DFT results

Rh-Ag-In compound Rh4AgIn5 [P4/mmm]; r2SCAN; colour CIELAB (L*): 76; colour CIELAB (a*): 1; colour CIELAB (b*): 3; colour CIELAB (C*): 4
yttrium copper tin telluride YCuSnTe3 [Pnma]; r2SCAN+rVV10; computed least direct gap: 1.22 eV; computed band gap with spin-orbit coupling: 0.65 eV